{"compound": "ring → chain transition of a C6 cluster adsorbed on the (111) face of Rh", "system": "chain-C6: a chain of bare carbon atoms, ring-C6: a ring of bare carbon atoms", "method": "rev-vdW-DF2", "remark": "this method missed its lab check", "Ea from the adsorbed reactant [eV]": 1.17}
{"compound": "reaction CN* → C* + N* on Al/Ni-terminated NiAl(110) precovered with 10.7 O per nm²", "system": "0.94 nm² of surface per periodic cell", "method": "optB88-vdW//rev-vdW-DF2", "remark": "the same calculation in rev-vdW-DF2 missed its lab check on clean surfaces' barriers; the surface itself rearranges", "Ea from the adsorbed reactant [eV]": 1.85, "reverse Ea relative to isolated adsorbed products [eV]": 2.05, "transition-state destabilisation relative to the clean surface, both energies referenced to the gas (positive = less stable) [eV]": 0.23}
{"compound": "CH₂C(CH)CH₂* → CH₂C(C)CH₂* + H* on Ru(10-11)", "method": "rev-vdW-DF2", "remark": "this method missed its lab check", "Ea from the adsorbed reactant [eV]": 0.26}
{"compound": "formation of 2 NH₂* from N₂H₄* on Mo(110) at a precoverage of 2.7 CH₂CHCH₂ nm⁻²", "system": "1.12 nm² of surface per periodic cell", "method": "optB88-vdW//rev-vdW-DF2", "remark": "the same calculation in rev-vdW-DF2 missed its lab check on clean surfaces' barriers", "Ea from the adsorbed reactant [eV]": 0.10, "reverse Ea relative to isolated adsorbed products [eV]": 3.14, "transition-state destabilisation relative to the clean surface, both energies referenced to the gas (positive = less stable) [eV]": 0.43}
{"compound": "MoCl₅* dissociation into MoCl₄* and Cl* on the Si-terminated (112) surface of tetragonal MoSi₂ with 7.3 preadsorbed H atoms per nm²", "system": "1.24 nm² of surface per periodic cell", "method": "optB88-vdW//rev-vdW-DF2", "remark": "the same calculation in rev-vdW-DF2 missed its lab check on clean surfaces' barriers; the layer rearranges into a higher form than its reference, and a lower one may exist; it may split as it lands; the surface itself rearranges", "Ea from the adsorbed reactant [eV]": 0.51}
{"compound": "bond scission step Si(CH₃)₂(OC(CH₃)(CHC(CH₃)(O)))(ad) → Si(CH₃)(OC(CH₃)(CHC(CH₃)(O)))(ad) + CH₃(ad) at the (111) face of Ir", "method": "RPBE//rev-vdW-DF2", "Ea from the adsorbed reactant [eV]": 0.49}
{"compound": "the reaction CNH* → NH* + C* on Si-terminated C49-TiSi2(021) (axes a < c < b)", "method": "RPBE//rev-vdW-DF2", "Ea from the adsorbed reactant [eV]": 0.76}
{"compound": "the reaction CH2NH2* → CH2* + NH2* on Si-terminated CoSi2(111)", "method": "rev-vdW-DF2", "remark": "this method missed its lab check", "Ea from the adsorbed reactant [eV]": 0.64}
{"compound": "cleavage of hydrogen from surface-bound C₂H₆, with C₂H₅ and H both staying adsorbed, on Al₃Ti(110) terminated by aluminum", "method": "RPBE//rev-vdW-DF2", "Ea from the adsorbed reactant [eV]": 1.84, "apparent activation barrier, referenced to the gas-phase reactant [eV]": 1.92}
{"compound": "surface dissociation step CoH(PF₃)₄* + * → Co(PF₃)₄* + H* on Al/Co-terminated CoAl(110)", "method": "rev-vdW-DF2", "remark": "this method missed its lab check", "Ea from the adsorbed reactant [eV]": 0.31, "apparent activation barrier, referenced to the gas-phase reactant [eV]": -0.23}
{"compound": "dissociation of adsorbed CH₂C(CH)NH₂ into adsorbed CH₂C(C)NH₂ and H on Mo/N-terminated β-Mo₂N(001)", "method": "optB88-vdW//rev-vdW-DF2", "remark": "the same calculation in rev-vdW-DF2 missed its lab check; the program warned about an electronic state", "Ea from the adsorbed reactant [eV]": 0.38}
{"compound": "the reaction CH3O* → HCHO* + H* on Ni(111)", "method": "r2SCAN+rVV10//rev-vdW-DF2", "remark": "the same calculation in rev-vdW-DF2 missed its lab check", "Ea from the adsorbed reactant [eV]": 1.00}
{"compound": "the reaction CH2NCH2* → CH2N* + CH2* on Si-terminated PtSi(011) (axes b < a < c)", "method": "r2SCAN+rVV10//rev-vdW-DF2", "remark": "the same calculation in rev-vdW-DF2 missed its lab check", "Ea from the adsorbed reactant [eV]": 0.96}
{"compound": "the reaction Ta(HCl)(NH)* → Ta(NH)* + HCl* on N-terminated ε-TaN(10-11)", "method": "r2SCAN+rVV10//rev-vdW-DF2", "remark": "the same calculation in rev-vdW-DF2 missed its lab check; a lower path, on which other bonds change too, may exist; a reactant or product has no intact minimum; further bonds break past the saddle", "Ea from the adsorbed reactant [eV]": 0.63}
{"compound": "the reaction Al(CH3)3Br* → Al(CH3)3* + Br* on Al-terminated Al3Ta(110)", "method": "rev-vdW-DF2", "remark": "this method missed its lab check; only an estimate, as no saddle converged", "Ea from the adsorbed reactant [eV]": 0.29}
{"compound": "CHOH* dissociation to COH* + H* on the (110) face of the γ phase of TiAl, Al-terminated", "method": "r2SCAN+rVV10//rev-vdW-DF2", "remark": "the same calculation in rev-vdW-DF2 missed its lab check; the slab's lower magnetic state isn't used", "Ea from the adsorbed reactant [eV]": 0.28}
{"compound": "WHCl₅* → WCl₅* + H* on W(110)", "method": "rev-vdW-DF2", "remark": "this method missed its lab check; a pose with a barely broken bond is lower; the saddle is mainly another motion than the bond's breaking", "Ea from the adsorbed reactant [eV]": 0.00}
{"compound": "CH₃CCH* → CH₂CCH* + H* on Ru/Si-terminated RuSi(110) with the CsCl structure", "method": "optB88-vdW//rev-vdW-DF2", "remark": "the same calculation in rev-vdW-DF2 missed its lab check", "Ea from the adsorbed reactant [eV]": 0.74, "apparent activation barrier, referenced to the gas-phase reactant [eV]": -0.96}
{"compound": "breakup of surface-bound B2 into 2 adsorbed B on TaSi₂(10-12) terminated by Si", "method": "RPBE//rev-vdW-DF2", "remark": "the surface itself rearranges; a lower path, on which other bonds change too, may exist", "Ea from the adsorbed reactant [eV]": 0.97}
{"compound": "breakdown of Rh(CO)₂ already adsorbed on Al/Rh-terminated RhAl(110) into Rh(CO)* and CO*", "method": "r2SCAN+rVV10//rev-vdW-DF2", "remark": "the same calculation in rev-vdW-DF2 missed its lab check", "Ea from the adsorbed reactant [eV]": 0.61}